{"compound": "Ti7FeCo5", "space_group": "Cm", "method": "DFT-PBEsol", "D(E) averaged from about 0.4 eV below to about 0.4 eV above E_F [states/eV per atom]": 1.158, "spin polarisation in the vicinity of the Fermi level [%]": -2.15, "ΔE_mix vs. R-3m Ti7Co6 and R-3m Ti7Fe6 [meV/atom]": 6.469}
{"compound": "SrCuO2", "space_group": "Cmcm", "system": "Lu_Sr defect, 1 out of 8", "method": "r2SCAN+SOC", "D(E) averaged from about 0.4 eV below to about 0.4 eV above E_F [states/eV per atom]": 0.214}
{"compound": "LaPd9In2", "space_group": "P4/mmm", "system": "V_Pd (q = 0) defect (site 2 of 4), 24-atom simulation cell", "method": "DFT-HSE06", "D(E) averaged from about 0.4 eV below to about 0.4 eV above E_F [states/eV per atom]": 0.306}
{"compound": "Sr4Zn2AlSi5", "space_group": "P-6m2", "system": "V_Si (q = 0) defect (site 2 of 4), 36-atom simulation cell", "method": "TASK", "D(E) averaged from about 0.4 eV below to about 0.4 eV above E_F [states/eV per atom]": 0.222}
{"compound": "WVO4", "space_group": "I4_1md", "method": "r2SCAN+D3(BJ)-ATM", "D(E) averaged from about 0.4 eV below to about 0.4 eV above E_F [states/eV per atom]": 0.352}
{"compound": "AlB2", "space_group": "P6/mmm", "system": "Pd_Al defect, 1 out of 24", "method": "DFT-PBEsol", "D(E) averaged from about 0.4 eV below to about 0.4 eV above E_F [states/eV per atom]": 0.133}
{"compound": "BaMo6Te8", "space_group": "R-3", "system": "neutral Te vacancy (4-fold site), 30-atom cell", "method": "HSE12s", "remark": "doubtful: the average over energy may be far from the value at the Fermi level itself, and can even change the other way", "D(E) averaged from about 0.4 eV below to about 0.4 eV above E_F [states/eV per atom]": 0.282}
{"compound": "TiPd2Au4", "space_group": "C2/m", "system": "Mo_Ti defect, 1 out of 4", "method": "MS-PBEl", "D(E) averaged from about 0.4 eV below to about 0.4 eV above E_F [states/eV per atom]": 0.461}
{"compound": "Ca2Ga7Ge", "space_group": "P-4m2", "system": "V_Ga (q = 0) defect (site 2 of 5), 30-atom simulation cell", "method": "DFT-r2SCAN", "D(E) averaged from about 0.4 eV below to about 0.4 eV above E_F [states/eV per atom]": 0.262}
{"compound": "YIn7P8", "space_group": "P4/mmm", "system": "two solute atoms far from each other", "method": "DFT (LDA)", "D(E) averaged from about 0.4 eV below to about 0.4 eV above E_F [states/eV per atom]": 0.492}
{"compound": "La6Rh2CoAu", "space_group": "R3", "system": "Pd substituting for Rh (next to 1 Au and 6 La), 1 in 8", "method": "DFT-HSE06", "D(E) averaged from about 0.4 eV below to about 0.4 eV above E_F [states/eV per atom]": 0.700}
{"compound": "VCr3", "space_group": "P4/mmm", "system": "neutral Cr vacancy (next to 8 Cr), 32-atom cell", "method": "rVV10", "D(E) averaged from about 0.4 eV below to about 0.4 eV above E_F [states/eV per atom]": 0.827}
{"compound": "MgRh2PdB", "space_group": "P4/mmm", "system": "B_Pd (q = 0) defect, 30-atom simulation cell", "method": "DFT-HSE06", "D(E) averaged from about 0.4 eV below to about 0.4 eV above E_F [states/eV per atom]": 0.459}
{"compound": "MgZr6Sn", "space_group": "P-6m2", "system": "Sn_i (q = 0) defect, 24-atom simulation cell", "method": "rMS-RPBEl", "D(E) averaged from about 0.4 eV below to about 0.4 eV above E_F [states/eV per atom]": 1.012}
{"compound": "Y3GeTe2", "space_group": "P-3m1", "system": "H_i (q = 0) defect, 24-atom simulation cell", "method": "vdW-DF3-opt2", "D(E) averaged from about 0.4 eV below to about 0.4 eV above E_F [states/eV per atom]": 0.316}
{"compound": "Zr4Ta2C5", "space_group": "C2/m", "method": "HSE03+SOC", "D(E) averaged from about 0.4 eV below to about 0.4 eV above E_F [states/eV per atom]": 0.242}
{"compound": "Ti2Pt", "space_group": "I4/mmm", "system": "O_i (q = 0) defect, 27-atom simulation cell", "method": "DFT-HSE06", "D(E) averaged from about 0.4 eV below to about 0.4 eV above E_F [states/eV per atom]": 0.498}
{"compound": "WC-type HfS", "method": "r2SCAN+SOC", "D(E) averaged from about 0.4 eV below to about 0.4 eV above E_F [states/eV per atom]": 0.093}
{"compound": "Ru8GeSi7", "space_group": "P4/mmm", "system": "V_Si (q = 0) defect (site 5 of 5), 32-atom simulation cell", "method": "DFT-HSE06", "D(E) averaged from about 0.4 eV below to about 0.4 eV above E_F [states/eV per atom]": 0.160}
{"compound": "SrCa2Cu2", "space_group": "P4/mbm", "method": "rev-vdW-DF2", "D(E) averaged from about 0.4 eV below to about 0.4 eV above E_F [states/eV per atom]": 0.698}
{"compound": "Au4Ag7Sb", "space_group": "C2/m", "method": "r2SCAN+D3(BJ)", "D(E) averaged from about 0.4 eV below to about 0.4 eV above E_F [states/eV per atom]": 0.242}
{"compound": "Sc2Pt2In", "space_group": "P4/mbm", "method": "r2SCAN+D3(BJ)+SOC", "D(E) averaged from about 0.4 eV below to about 0.4 eV above E_F [states/eV per atom]": 0.579}
{"compound": "CrIr2Ru3", "space_group": "Amm2", "method": "DFT (LDA)", "D(E) averaged from about 0.4 eV below to about 0.4 eV above E_F [states/eV per atom]": 0.851}
{"compound": "Ti2MnPt2PdAl2", "space_group": "P-4m2", "system": "V_Al (q = 0) defect, 32-atom simulation cell", "method": "DFT-r2SCAN", "D(E) averaged from about 0.4 eV below to about 0.4 eV above E_F [states/eV per atom]": 0.486}
{"compound": "Y2Rh3GaGe4", "space_group": "P-4m2", "system": "V_Rh (q = 0) defect (4-fold site), 30-atom simulation cell", "method": "HISS", "D(E) averaged from about 0.4 eV below to about 0.4 eV above E_F [states/eV per atom]": 0.332}
{"compound": "enargite-type Cu3SbS4", "system": "F_S defect (site 3 of 3), 1 out of 16", "method": "DFT-HSE06", "D(E) averaged from about 0.4 eV below to about 0.4 eV above E_F [states/eV per atom]": 0.217}
{"compound": "Nb2Ir2In", "space_group": "P4/mbm", "method": "r2SCAN+D3(BJ)", "D(E) averaged from about 0.4 eV below to about 0.4 eV above E_F [states/eV per atom]": 0.484}
{"compound": "Pt2PdAl", "space_group": "P4/mbm", "method": "MS-PBEl", "D(E) averaged from about 0.4 eV below to about 0.4 eV above E_F [states/eV per atom]": 0.628}
{"compound": "Mg5YPt", "space_group": "Cmcm", "system": "Ca_Mg defect (10-fold site), 1 out of 30", "method": "DFT-HSE06", "D(E) averaged from about 0.4 eV below to about 0.4 eV above E_F [states/eV per atom]": 0.410}
{"compound": "Ti4AuSbN2", "space_group": "P-6m2", "system": "neutral Sb vacancy, 32-atom cell", "method": "DFT-HSE06", "D(E) averaged from about 0.4 eV below to about 0.4 eV above E_F [states/eV per atom]": 0.468}
{"compound": "CoHfF6", "space_group": "Fm-3m", "system": "Co_i (q = 0) defect, 32-atom simulation cell", "method": "OFR2", "D(E) averaged from about 0.4 eV below to about 0.4 eV above E_F [states/eV per atom]": 0.509, "spin polarisation in the vicinity of the Fermi level [%]": -99.91, "total spin moment per cell [Bohr magnetons]": 13, "maximum site-projected spin moment [Bohr magnetons]": 2.470}
{"compound": "Co2AlSi2", "space_group": "P-3m1", "system": "Ir_Co defect, 1 out of 18", "method": "WC", "D(E) averaged from about 0.4 eV below to about 0.4 eV above E_F [states/eV per atom]": 0.329}